Calculated properties

crystal; system; functional; remark; result
an O vacancy with added N near the interface of amorphous SiO2 on amorphous InGaZnO4 (model 2); 6.6 Å into the amorphous InGaZnO4 from interface 1; r²SCAN; "one site in one model; not checked against measurements"; "N binding energy at fixed charge state q = 0 (free-atom reference, positive = bound) 5.33 eV; N binding energy with EF at the conduction band edge of a-InGaZnO4 (free-atom reference, positive = bound) 6.36 eV"
O-deficient site (V_O) with added N close to the a-Al2O3/a-In3GaZn2O8 interface; 0.6 Å into the amorphous In3GaZn2O8 from interface 2; r²SCAN; "one site in one model; a lower structure may be missing; includes a wider rearrangement of the stack; not checked against measurements"; "N binding energy at fixed charge state q = +2 (free-atom reference, positive = bound) 3.13 eV; N binding energy with EF at the valence band edge of a-In3GaZn2O8 (free-atom reference, positive = bound) 3.86 eV; binding energy Eb referenced to an isolated N atom, positive for a bound state, for the Fermi level at the middle of the amorphous In3GaZn2O8 band gap 3.27 eV"